Computed values

Al in Fm-3m, Fe on Al's site
functional: DFT (PBEsol)
remark: this method missed its lab check
triply degenerate eigenvalue of the elastic dipole tensor (> 0 for dilatation of the crystal): -6.8 eV

diamond cubic Si, tungsten on a lattice site (WSi), lowest formation energy configuration for each q
functional: HSE06 hybrid DFT
triply degenerate eigenvalue of the elastic dipole tensor (q = 0, > 0 for dilatation of the crystal): 4.0 eV

B2 RuAl, substitutional titanium impurity at the aluminum site (TiAl)
functional: DFT (PBEsol)
remark: not checked against measurements
triply degenerate eigenvalue of the elastic dipole tensor (> 0 for dilatation of the crystal): 2.6 eV

zinc-blende SiGe, vanadium in an interstitial position, chemically ordered alloy, most stable configuration at every charge state
functional: HSE06 hybrid DFT
remark: not checked against measurements
triply degenerate eigenvalue of the elastic dipole tensor (q = +2, E_F = E_v, > 0 for dilatation of the crystal): 5.8 eV

β-NiAl, nickel-on-aluminum antisite defect (NiAl)
functional: DFT (PBEsol)
remark: not checked against measurements
triply degenerate eigenvalue of the elastic dipole tensor (> 0 for dilatation of the crystal): -3.4 eV

fluorite-type CoSi2 in Fm-3m, helium in an interstitial position (He(i)), minimum-energy geometry along the jump path
functional: RPBE
remark: not checked against measurements
triply degenerate eigenvalue of the elastic dipole tensor (> 0 for dilatation of the crystal): 4.3 eV

rock-salt MgO, hydrogen in an interstitial position (H(i)), lowest formation energy configuration for each q
functional: r2SCAN meta-GGA
remark: not checked against measurements
triply degenerate eigenvalue of the elastic dipole tensor (q = -1, E_F = E_v, > 0 for dilatation of the crystal): 11.6 eV